Computed values

* NiMn₃ (Pm3̄m, cubic): MACE-MPA-0 (machine-learned potential) longitudinal speed of sound in a polycrystal 5.594 km/s, transverse speed of sound in a polycrystal 3.585 km/s, elastic Debye temperature 521.8 K
* AlFe₂V (Fm3̄m, cubic): DFT (PBEsol) longitudinal speed of sound in a polycrystal 7.887 km/s, transverse speed of sound in a polycrystal 4.595 km/s, elastic Debye temperature 678.0 K